DFT results

When polar Pca2₁ HfO2 containing Ga on 18.8% of cation sites together with compensating O-site vacancies on 4.69% of O sites (at zero stress, single quasirandom Hf26Ga6O61 supercell without domain walls, tensor axes: 1 long axis, 3 along P (P = 0 in fluorite)) is calculated with r²SCAN (remark: not checked against measurements), the piezoelectric constant d33 is -3.4 pm/V, the piezoelectric constant d31 is -3.2 pm/V, the piezoelectric constant d32 is -1.2 pm/V, the piezoelectric constant d15 is -3.0 pm/V, the piezoelectric constant d24 is 5.1 pm/V and the piezoelectric constant d33,f of a clamped film (along c) is -4.51 pm/V. We ran PBEsol ΔSCF on r2SCAN+rVV10 geometries on a C atom (in C2H2; bonded to H and C, and to Si of the surface) of reacted C2H2 (inserted into a surface Si-O bond) on a-SiO2 with OH coverage of 4.1 nm⁻² (adsorbate coverage of 0.69 per nm²) (remark: not checked against measurements; one small patch, and a learned potential made the glass; the surface is metastable, as it has a lower form; other products may be lower) and found that its core-level C 1s binding-energy shift (relative to C bonded to H and C in gaseous C2H2) is -1.46 eV. When Li_Zn at the (0001) I2 stacking fault in ZnO (zinc(II) oxide) (No. 186) (defect charge of -1) is calculated with PBEsol on r2SCAN geometries (remark: not checked against measurements), the segregation energy (on the site nearest the fault plane, negative if bound, from the side of the polar fault on which the guest's energy is lower) is 0.075 eV and the segregation energy (on the lowest site near the fault, negative if bound, from the side of the polar fault on which the guest's energy is lower) is 0.015 eV. When the reaction MoHI3* → MoI3* + H* on Mo(110) is calculated with harmonic transition-state theory on rev-vdW-DF2 (remark: this method missed its lab check on barriers), the log10 of the forward rate constant in s⁻¹ (200 °C) is 10.3, the log10 of the forward rate constant in s⁻¹ (300 °C) is 10.8 and the log10 of the forward rate constant in s⁻¹ (400 °C) is 11.2.